r²SCAN+rVV10 gives Ru_3 cluster on the clean α-MoO₃(010) surface (most stable horizontal arrangement) a smallest Ru-Ru separation within the cluster of 2.44 Å, a d_min to surface O of 1.95 Å, a Q_Bader of the cluster of 2.31 e, a μ_spin(cluster), Hirshfeld of 1.8 μB and a binding energy of the cluster to the surface, relative to the free cluster in the same frozen geometry (positive if bound) of 7.32 eV.

r²SCAN+rVV10 gives a 5-atom Ru cluster on single-layer hexagonal BN (most stable three-dimensional or standing geometry) a smallest Ru-Ru separation within the cluster of 2.24 Å, a d_min to surface N of 2.20 Å, a Q_Bader of the cluster of 0.35 e, a μ_spin(cluster), Hirshfeld of 0.1 μB and a binding energy of the cluster to the surface, relative to the free cluster in the same frozen geometry (positive if bound) of 2.23 eV.

r²SCAN+rVV10 predicts that a 6-atom Ru cluster on Ir(111) (lowest heaped or upright form) (remark: its magnetic state differs between methods) has a smallest Ru-Ru separation within the cluster of 2.44 Å, a d_min to surface Ir of 2.49 Å, a Q_Bader of the cluster of 0.94 e, a μ_spin(cluster), Hirshfeld of 8.4 μB and a binding energy of the cluster to the surface, relative to the free cluster in the same frozen geometry (positive if bound) of 15.53 eV.

r²SCAN+rVV10 predicts that 5-atom Ru nucleus on a Cu(100) substrate (most stable horizontal arrangement) has a smallest Ru-Ru separation within the cluster of 2.36 Å, a d_min to surface Cu of 2.52 Å, a Q_Bader of the cluster of -0.24 e, a μ_spin(cluster), Hirshfeld of 2.8 μB and a binding energy of the cluster to the surface, relative to the free cluster in the same frozen geometry (positive if bound) of 12.69 eV.

r²SCAN+rVV10 predicts that a 5-atom Ru cluster on bare monoclinic ZrO2(-111) (lowest heaped or upright form) has a smallest Ru-Ru separation within the cluster of 2.26 Å, a d_min to surface O of 1.99 Å, a Q_Bader of the cluster of 0.37 e, a μ_spin(cluster), Hirshfeld of 4.0 μB and a binding energy of the cluster to the surface, relative to the free cluster in the same frozen geometry (positive if bound) of 7.22 eV.

r²SCAN+rVV10 predicts that Ru_5 cluster on the clean TaC(100) surface (most stable horizontal arrangement) has a smallest Ru-Ru separation within the cluster of 2.47 Å, a d_min to surface C of 1.94 Å, a Q_Bader of the cluster of -0.94 e, a μ_spin(cluster), Hirshfeld of 0.1 μB and a binding energy of the cluster to the surface, relative to the free cluster in the same frozen geometry (positive if bound) of 16.12 eV.

r²SCAN+rVV10 gives 3-atom Ru nucleus on a Ta(110) substrate (most stable horizontal arrangement) a smallest Ru-Ru separation within the cluster of 2.90 Å, a d_min to surface Ta of 2.41 Å, a Q_Bader of the cluster of -2.56 e, a μ_spin(cluster), Hirshfeld of 0.0 μB and a binding energy of the cluster to the surface, relative to the free cluster in the same frozen geometry (positive if bound) of 17.58 eV.

r²SCAN+rVV10 gives a cluster of 3 Ru atoms on the clean β-Si₃N₄(0001) surface (most stable three-dimensional or standing geometry) (remark: an atom lies within the surface; the surface is metastable, as it has a lower form) a smallest Ru-Ru separation within the cluster of 2.33 Å, a d_min to surface N of 1.98 Å, a Q_Bader of the cluster of 1.06 e, a μ_spin(cluster), Hirshfeld of 3.6 μB and a binding energy of the cluster to the surface, relative to the free cluster in the same frozen geometry (positive if bound) of 9.21 eV.

r²SCAN+rVV10 gives Ru2 cluster on Ru(0001) (most stable horizontal arrangement) a smallest Ru-Ru separation within the cluster of 2.53 Å, a d_min to surface Ru of 2.34 Å, a Q_Bader of the cluster of -0.07 e, a μ_spin(cluster), Hirshfeld of 0.0 μB and a binding energy of the cluster to the surface, relative to the free cluster in the same frozen geometry (positive if bound) of 8.46 eV.

PBEsol gives a cluster of 5 Ru atoms on the clean (100) surface of distorted cubic TaN (most stable horizontal arrangement) (remark: a soft, vacancy-free slab, unlike the real crystal) a smallest Ru-Ru separation within the cluster of 2.44 Å, a d_min to surface N of 1.96 Å, a Q_Bader of the cluster of -1.46 e, a μ_spin(cluster), Hirshfeld of 0.0 μB and a binding energy of the cluster to the surface, relative to the free cluster in the same frozen geometry (positive if bound) of 15.80 eV.

r²SCAN+rVV10 predicts that Ru_5/NH-TiN(111) (full NH layer on the next N sites) (most stable three-dimensional or standing geometry) (remark: an idealized termination) has a smallest Ru-Ru separation within the cluster of 2.36 Å, a d_min to surface N of 1.98 Å, a Q_Bader of the cluster of 0.59 e, a μ_spin(cluster), Hirshfeld of 7.1 μB and a binding energy of the cluster to the surface, relative to the free cluster in the same frozen geometry (positive if bound) of 4.84 eV.

r²SCAN+rVV10 predicts that 2-atom Ru nucleus on an Ag(111) substrate (most stable horizontal arrangement) has a smallest Ru-Ru separation within the cluster of 2.29 Å, a d_min to surface Ag of 2.67 Å, a Q_Bader of the cluster of 0.11 e, a μ_spin(cluster), Hirshfeld of 4.8 μB and a binding energy of the cluster to the surface, relative to the free cluster in the same frozen geometry (positive if bound) of 4.29 eV.

r²SCAN+rVV10 gives Ru_5 cluster on the clean ZrN(100) surface (most stable three-dimensional or standing geometry) a smallest Ru-Ru separation within the cluster of 2.48 Å, a d_min to surface N of 2.03 Å, a Q_Bader of the cluster of -1.87 e, a μ_spin(cluster), Hirshfeld of 3.0 μB and a binding energy of the cluster to the surface, relative to the free cluster in the same frozen geometry (positive if bound) of 13.20 eV.

r²SCAN+rVV10 predicts that a 3-atom Ru cluster on bare bixbyite In2O3(111) (most stable structure found, including reactions with the surface) (remark: it reacts with the surface, and a lower structure may well be missing) has a smallest Ru-Ru separation within the cluster of 2.39 Å, a d_min to surface O of 1.84 Å, a Q_Bader of the cluster of 1.56 e, a μ_spin(cluster), Hirshfeld of 1.0 μB and a binding energy of the cluster to the surface, relative to the free cluster in the same frozen geometry (positive if bound) of 8.08 eV.

r²SCAN+rVV10 predicts that 5-atom Ru nucleus on a W(110) substrate (most stable three-dimensional or standing geometry) has a smallest Ru-Ru separation within the cluster of 2.46 Å, a d_min to surface W of 2.46 Å, a Q_Bader of the cluster of -1.56 e, a μ_spin(cluster), Hirshfeld of 1.0 μB and a binding energy of the cluster to the surface, relative to the free cluster in the same frozen geometry (positive if bound) of 17.09 eV.

PBEsol predicts that Ru_4 cluster on the clean RuAl(110) surface (most stable horizontal arrangement) has a smallest Ru-Ru separation within the cluster of 2.34 Å, a d_min to surface Al of 2.45 Å, a Q_Bader of the cluster of -1.15 e, a μ_spin(cluster), Hirshfeld of 2.0 μB and a binding energy of the cluster to the surface, relative to the free cluster in the same frozen geometry (positive if bound) of 12.98 eV.

r²SCAN+rVV10 predicts that a cluster of 2 ruthenium atoms on an octahedrally coordinated (1T) SnS₂ monolayer (most stable horizontal arrangement) (remark: its magnetic state differs between methods) has a smallest Ru-Ru separation within the cluster of 2.46 Å, a d_min to surface S of 2.27 Å, a Q_Bader of the cluster of 0.88 e, a μ_spin(cluster), Hirshfeld of 3.3 μB and a binding energy of the cluster to the surface, relative to the free cluster in the same frozen geometry (positive if bound) of 4.33 eV.

r²SCAN+rVV10 predicts that a cluster of 4 ruthenium atoms on an octahedrally coordinated (1T) PtSe₂ monolayer (most stable horizontal arrangement) has a smallest Ru-Ru separation within the cluster of 2.33 Å, a d_min to surface Se of 2.31 Å, a Q_Bader of the cluster of 0.72 e, a μ_spin(cluster), Hirshfeld of 4.0 μB and a binding energy of the cluster to the surface, relative to the free cluster in the same frozen geometry (positive if bound) of 4.82 eV.

r²SCAN+rVV10 predicts that Ru_5/hydroxylated α-Al₂O₃(0001) with 15.3 μ-OH per nm² (most stable horizontal arrangement) (remark: the flat form isn't level) has a smallest Ru-Ru separation within the cluster of 2.25 Å, a d_min to surface O of 2.28 Å, a Q_Bader of the cluster of 0.08 e, a μ_spin(cluster), Hirshfeld of 0.3 μB and a binding energy of the cluster to the surface, relative to the free cluster in the same frozen geometry (positive if bound) of 2.64 eV.